Within r2SCAN, substitutional calcium on the aluminum site in AlTi2N (space group P63/mmc) (remark: not checked against measurements) is found to have a Ca impurity formation energy, referenced to bulk Ca and bulk Al of 3.02 eV. Within ωB97X-D3(BJ), the homogeneous gas reaction in which Ta(CH3)3Cl2 and Zn(C2H5)2 swap ligands to yield Ta(C2H5)(CH3)2Cl2 and Zn(C2H5)(CH3) is found to have a TS entropy at 298 K and 1 bar relative to separated reactants (singlet pathway, step 2 of 2) of -206.6 J/(mol K) and a zero-point correction to the barrier measured from the separated reactants for step 2 of 2 on the singlet pathway of 6.9 kJ mol⁻¹. substitutional Ga on an Hf site near the amorphous HfO2/amorphous InGaZn4O7 interface (1.2 Å into the amorphous HfO2 from interface 2, at a site bonded to 6 O) was studied in HSE06 (remark: one site in one model), where its total spin magnetic moment (q = 0) equals 1 Bohr magnetons, its closest-neighbor bond length of the Ga atom, to O, charge state 0 equals 1.850 Å, its IAO charge of the Ga atom, charge state 0 equals 0.99 e and its maximum Hirshfeld spin moment on a single atom (O), charge state 0 equals 0.73 Bohr magnetons. Within r2SCAN, Si on In's site next to Si on In's site in bixbyite In2O3 (space group Ia-3) (charge +2, C1 symmetry, local vibrational mode: the 2nd highest of 8 found about its light atoms, mainly a stretch of O-Si) (remark: its lab check passed, but had no case like this; further local modes may be missing) is found to have a harmonic frequency ω of 805 cm^-1, a harmonic vibrational frequency ω after ²⁸Si-to-³⁰Si isotopic substitution of the defect's two Si atoms of 797 cm^-1 and a harmonic wavenumber after ¹⁶O → ¹⁸O isotopic substitution of one oxygen atom 1.67 Å from the defect's silicon of 790 cm^-1. Within rev-vdW-DF2, CH3C(O)2CHC(CH)O on Rh(100) is found to have a nearest-neighbour C_ads–Rh_surf distance of 2.01 Å, a nearest-neighbour O_ads–Rh_surf distance of 1.98 Å, a d_max(C-C) within the adsorbate of 1.54 Å and a longest intra-adsorbate C-O bond length of 1.47 Å. Within RPBE//rev-vdW-DF2, Al(CH2CHCH2)I2* on Al-terminated NiAl(100) (remark: the same calculation in rev-vdW-DF2 missed its lab check) is found to have an adsorption energy (negative values indicate binding) of -2.22 eV and an energy of formation from Al(s), CH4(g), HI(g) and H2(g) of -0.41 eV. interstitial H in amorphous In-Si oxide (In:Si = 14:1) (152-atom sample no. 5, Fermi level at the conduction band minimum, against ½H2) was studied in r2SCAN (remark: a learned potential made the glass; the activation energy is too high, to judge by measurements on In-Ga-Zn oxides), where its E_form,min + E_mig (long-range), charge +1 equals -0.48 eV. Within DD-PBE0 on HSE06 geometries, substitutional cobalt on the hafnium site in ordered Hf0.5Zr0.5O2 (space group Pc) (polar orthorhombic phase, Hf and Zr in alternate (001) planes, charge +1, spin 1, about C1 symmetry, nucleus: Co with 6 O at 1.85 to 1.95 Å, part of the defect and with the most spin) (remark: not checked against measurements; a lower, rearranged state exists; the ground state is unsure) is found to have a ⁵⁹Co NQCC of -119 MHz. Within ωB97M-V/C-PCM//B3LYP-D4, Si–N bond cleavage in SiF3-NHCH3 (a cluster model of SiCN) by HF2⁻ in aqueous solution (3 further explicit waters, etchant at 1 mol/L, associative path) (remark: this method missed its lab check; the change with temperature is unreliable; ωB97M-V's Si-N barriers are far below those from measured etch rates) is found to have a log10 of the per-bond transition state theory rate in s⁻¹ at 80 °C in 1 M etchant of 5.2. Within rev-vdW-DF2, Al(N(CH3)2)2(EtCp) adsorbed on Al-terminated Ni2Al3(10-11) (remark: an adsorbate's ring lies on the surface, and has nearly left its metal) is found to have a d_min(Al_ads-Al_surf) of 2.53 Å, a nearest-neighbour C_ads–Al_surf distance of 2.10 Å, a nearest-neighbour N_ads–Al_surf distance of 2.07 Å, a d_max(C-C) within the adsorbate of 1.58 Å, an Al–C bond length in the adsorbate of 2.04 Å and an Al–N bond length in the adsorbate of 1.98 Å. the aqueous cleavage of the Si-O bond of Si-OH at a bridgehead of the cage Si(OSiH2O)3SiH (a cluster model of SiO2) by OH⁻ (3 further explicit waters, etchant at 1 mol/L, associative path) was studied in ωB97M-V/C-PCM//B3LYP-D4 (remark: this method missed its lab check; the change with temperature is unreliable), where its log10 of the per-bond transition state theory rate in s⁻¹ at 80 °C in 1 M etchant equals 2.8. An O atom (bonded to 3 Zn; 3.19 Å from the defect) at an O vacancy with one H 2.2 Å away (charge -1; as H on metal; the missing O was bonded to 4 Zn; the metals nearest to the vacant site are Zn at 1.6 Å, Zn at 1.6 Å, Zn at 1.9 Å, Zn at 2.3 Å and Zn at 3.4 Å) in amorphous In-Zn oxide (In:Zn = 1:5) was studied in r2SCAN (remark: not checked against measurements; a learned potential made the glass; it may ionize in a larger cell; metals trap two of the electrons, and in HSE06 such forms are almost never as stable as charge +1; without the cell's charged background, about 0.2 eV higher per unit of positive charge; with the core hole its sign may differ), where its O 1s BE shift (initial state only) vs. mean O BE of the defect-free film equals -0.40 eV and its initial-state chemical shift of the O 1s XPS binding energy from the same atom's defect-free value equals 0.09 eV. An O atom (bonded to 2 In and 1 Ga; 3.01 Å from the defect) at an O vacancy (charge +2; the missing O was bonded to 4 In; nearest metals In at 2.3 Å, In at 2.5 Å, In at 2.5 Å, In at 3.1 Å and In at 3.6 Å) in a-InGaZnO (In:Ga:Zn = 10:1:1) was studied in r2SCAN (remark: such values missed their lab check; a learned potential made the glass), where its ¹⁷O quadrupole coupling C_Q (eQV_zz/h) equals 4.18 MHz and its asymmetry parameter of the nuclear quadrupole interaction equals 0.76. Within PBEsol ΔSCF on r2SCAN+rVV10 geometries, a C atom (bonded to O and 3 C; C-O 1.42 Å, C-C 1.53 Å) of intact adsorbed Hf(OtBu)4 on bare Mo(110) surface (coverage 0.65 per nm²) (remark: its lab check passed, but had no case like this; the hole is probably overscreened in this small cell; a charge-transfer final state, so the main line may lie higher) is found to have a C 1s binding energy (referenced to the Fermi level, calibrated to one measured line) of 286.92 eV. Within rev-vdW-DF2, Al/Ru-terminated RuAl(110) with adsorbed AlH(CH3)2F (remark: this method missed its lab check) is found to have an energy of formation from Al(s), CH4(g), HF(g) and H2(g) of -1.89 eV. Within binary-encounter-Bethe (BEB) theory on G0W0 levels//ωB97X-D3(BJ), gaseous SbMe2(iPr) (name: isopropyldimethylantimony) (remark: not checked against measurements) is found to have an electron-impact ionisation rate coefficient for Maxwellian electrons at kT = 2 eV of 8.3e-16 m³/s, an electron-impact ionisation rate coefficient for Maxwellian electrons at kT = 3 eV of 5.7e-15 m³/s, an electron-impact ionisation rate coefficient for Maxwellian electrons at kT = 5 eV of 3.3e-14 m³/s and an electron-impact ionisation rate coefficient for Maxwellian electrons at kT = 10 eV of 1.6e-13 m³/s. Within HSE06+D3(BJ), an O vacancy near the interface of a-Al2O3 on ML WSe2 (1.7 Å into the amorphous Al2O3 from interface 1, at a site bonded to 3 Al) (remark: one site in one model; not converged with the cell's size; a lower structure may be missing; this method missed its lab check; includes rebonding) is found to have a configuration coordinate displacement ΔQ for the +2/0 transition of 13.1 amu^½ Å. A vacancy–gallium defect pair (Vac_O–Ga_Al) in corundum (Al2O3) (net spin 0 μB at charge 0 and 1 μB at charge -1) was studied in DD-r2SCAN (remark: such values missed their lab check), where its Franck–Condon shift d_FC in charge state 0, from the geometry of charge state -1 equals 1.76 eV, its Huang–Rhys factor on the q = 0 potential energy surface, starting from the q = -1 structure equals 41, its effective phonon energy at charge 0, 0/-1 configuration coordinate equals 37 meV, its Franck–Condon shift d_FC in charge state -1, from the geometry of charge state 0 equals 1.63 eV, its Huang–Rhys factor on the q = -1 potential energy surface, starting from the q = 0 structure equals 39 and its effective phonon energy at charge -1, 0/-1 configuration coordinate equals 35 meV. Within transition-state theory on r2SCAN+rVV10, the reaction N-SiH2(NEt2)* + NH2 → N-SiH(NH2)(NEt2)* + H (ligand's substitution by a radical; following N-H* + SiH2(NEt2)2 → N-SiH2(NEt2)* + HNEt2; the grafted Si is bonded to one NH of the surface) on β-Si3N4(0001) terminated with 6.0 NH2 and 6.0 NH groups per nm² (1.50 nm² cell) (remark: not checked against measurements; a barrierless path may exist; a higher saddle may lie on the way; a lower path may exist) is found to have a lg(r/s⁻¹) per free surface site, gas → TS, 1 Torr, 100 °C of 1.4, a lg(r/s⁻¹) per free surface site, gas → TS, 1 Torr, 200 °C of 1.7, a lg(r/s⁻¹) per free surface site, gas → TS, 1 Torr, 300 °C of 1.8 and a lg(r/s⁻¹) per free surface site, gas → TS, 1 Torr, 400 °C of 2.0. A magnesium–hafnium defect pair (Mg_Ga–Hf_Ga) in beta-Ga2O3 (charge +1, spin 1/2, on the Ga site with 6 O at a mean 2.00 Å and the Ga site with 6 O at a mean 2.00 Å, about C1 symmetry, nucleus: Mg with 6 O at 1.98 to 2.12 Å, part of the defect, 2.12 Å from the atom with the most spin) was studied in PBEsol on HSE06 geometries (remark: the isotropic part lacks core polarization), where its isotropic part of the ²⁵Mg hyperfine tensor equals 1.88 MHz and its ²⁵Mg axial hyperfine parameter b (A∥ = a + 2b) equals -0.15 MHz. Within HSE06 ΔSCF on r2SCAN geometries, S on O's site next to Sr on Hf's site in monoclinic HfO2 (space group P21/c) (charge -2, on the O site with 3 Hf at 2.04 to 2.14 Å, atom: Hf with 6 O at 2.03 to 2.23 Å and 1 S at 2.42 Å, 2.4 Å from the defect) (remark: such values missed their lab check, which had only other elements; the frozen core may make Hf's shifts 10 to 20% too large) is found to have a binding-energy shift of the Hf 4f photoemission peak from its position in the defect-free material of -0.69 eV. Substitutional nitrogen on the oxygen site in cubic Y2O3 (space group Ia-3) (net spin 0 μB at charge +1 and 1 μB at charge 0) was studied in DD-r2SCAN (remark: one charge is never the lowest (negative U); the spin is unsure; a lower electronic state was found; the carrier changes its orbital on the way; one vibration describes it poorly; the host also self-traps holes; such barriers missed their lab check, and real ones can be far lower), where its hole capture barrier E_b (classical, CCD, initial charge state q = 0) equals 0.04 eV. Within harmonic transition-state theory on optB88-vdW//rev-vdW-DF2, the reaction SiC(CH3)(NCH3)2* → Me-amd* + Si* on Co(0001) (Me-amd: N,N'-dimethylacetamidinate) (remark: the same calculation in rev-vdW-DF2 missed its lab check on barriers; no saddle was found on the path) is found to have a log10 of the forward rate coefficient in s⁻¹ at 200 °C of 13.0, a log10 of the forward rate coefficient in s⁻¹ at 300 °C of 13.1, a log10 of the forward rate coefficient in s⁻¹ at 400 °C of 13.1 and a log10 k_b (s⁻¹ per site, unit coverages) at 300 °C of 3.6. A hafnium–hafnium defect pair (Hf_La–Hf_La) in hexagonal La2O3 (in its lowest form at each charge) was studied in HSE06 (remark: depends on the cell's size; not checked against measurements), where its formation energy change ΔE_form at the VBM for defect charge -2 and a +1.5% hydrostatic change in cell volume equals -52 meV, its change in defect formation energy at -2% biaxial strain in the (001) plane for charge state -2, with the Fermi level at the VBM equals -85 meV, its change in defect formation energy at +2% biaxial strain in the (001) plane for charge state -2, with the Fermi level at the VBM equals -297 meV and its E_form(ε = -1%) − E_form(ε = 0), uniaxial σ ∥ [100], q = -2, E_F = E_V, lowest-energy orientation equals -94 meV. gaseous MgH(NEt2) (name: (diethylamido)hydridomagnesium) was studied in ωB97M-V without VV10//ωB97X-D3(BJ), where its μ equals 1.00 D. A strontium–silicon defect pair (Sr_Zr–Si_Zr) in monoclinic ZrO2 (space group P21/c) (charge -2, C1 symmetry, local vibrational mode: the highest of 3, mainly a stretch of O-Si) was studied in r2SCAN (remark: the structure may be metastable in r2SCAN), where its squared amplitude of the normalised mass-weighted eigenvector on one O atom at a distance of 1.61 Å from the defect Si equals 0.55, its fractional contribution of the defect's silicon atom to the kinetic energy of the mode equals 0.39 and its squared amplitude of the normalised mass-weighted eigenvector on one O atom at a distance of 1.67 Å from the defect Si equals 0.03. Within RPBE//rev-vdW-DF2, Si2Cl6 adsorbed on Si-terminated Mo3Si(110) precovered with 5.9 Br per nm² (1.35 nm² cell) (remark: the same calculation in rev-vdW-DF2 missed its lab check on clean surfaces; it binds differently on the clean surface) is found to have a weakening of adsorption relative to the clean surface (positive if weaker) of -0.56 eV. An O atom (bonded to 2 In and 2 Ga at 1.91 to 2.38 Å) in a-InGaZnO (In:Ga:Zn = 2:1:2) (defect-free, quenched sample 7) was studied in r2SCAN with semicore states (remark: such values missed their lab check; a learned potential made the glass), where its ¹⁷O quadrupole coupling C_Q (eQV_zz/h) equals 3.18 MHz. Within r2SCAN, a nitrogen–nitrogen defect pair (N_O–N_O) in rhombohedral AlLaO3 (charge 0, C1 symmetry, atom: one of the defect's two N, with 1 N, 2 Al and 4 La as neighbours) is found to have a highest single-atom vibrational wavenumber with all other atoms frozen of 678 cm^-1, an Einstein wavenumber along the intermediate principal axis (all other atoms fixed) of 453 cm^-1 and a ν̃_E (softest axis, all other atoms fixed) of 412 cm^-1. Within HSE06-D3(BJ)//r2SCAN+rVV10 with a CCSD(T) cluster correction, the reaction AlCH3(g) + H* → AlH(CH3)* (insertion in a surface bond) at a surface Si atom on H-terminated 4H-SiC(11-20) (1.07 nm² cell) (remark: not checked against measurements) is found to have an activation energy from the adsorbed state of 1.25 eV, an energy of the activated complex with the isolated reactants taken as zero of 0.72 eV, an activation energy of the backward reaction of 1.90 eV and a maximum cumulative rise in energy from any state to a later one on the reaction profile, net of any dips of 1.25 eV. A fluorine–lithium defect pair (F_i–Li_Zn) in ZnGaInO4 (space group P2/m) (with its cations ordered, net spin 2 μB at charge 0 and 1 μB at charge -1) was studied in DD-r2SCAN (remark: the same atoms are lower as another defect), where its configuration coordinate displacement ΔQ for the 0/-1 transition equals 3.66 amu^½ Å and its largest atom displacement on changing charge state, 0/-1 equals 0.23 Å. one P atom on free-standing monolayer 1H-MoS2 lacking two S atoms, one from each face and as near each other as possible was studied in rev-vdW-DF2 on r2SCAN+rVV10 geometries (remark: r2SCAN+rVV10 missed the one such barrier measured; bonds of the sheet break open; partly strain, at r2SCAN+rVV10's lattice constant), where its energy of the penetration transition state with respect to the isolated atom equals -2.50 eV and its transition-state energy for passing through, relative to an adatom on the pristine sheet equals -1.56 eV.